DFT results

## tetragonal EuIrAl4Si2 (P4/mmm), Mn substitutional on Ir, sublattice concentration 1/4
HSE06 results
maximum local spin moment: 6.916 μ_B

## tetragonal MnBiO4(110) surface (I41/amd), 7.7 Å thick
HISS results
maximum local spin moment: 2.465 μ_B

## trigonal CsCdVCl6 (P312)
LDA results
maximum local spin moment: 1.772 μ_B

## monoclinic Ba2V3O9 (P21), Hf substitutional on vanadium (site 3 of 3), sublattice concentration 1/6
HSE06 results
remark: doubtful: differences from other cells or methods may come from unequal k-meshes, smearings or other settings
maximum local spin moment: 0.836 μ_B

## monoclinic HfVSe3Te (Cm)
HISS results
maximum local spin moment: 1.931 μ_B

## tetragonal Cs4RuO4 (I4/m)
HISS results
remark: not the ground state
maximum local spin moment: 1.233 μ_B

## orthorhombic NiMn2O4 (Imma)
r2SCAN results
maximum local spin moment: 4.273 μ_B

## Sr2CuGe2O7 (P-421m)
HSE06 results
maximum local spin moment: 0.787 μ_B